| Crystal | Symmetry | Method | Volume [Å³/atom] |
|---|---|---|---|
| BeHfTe | P4/nmm | r2SCAN+rVV10 | 21 |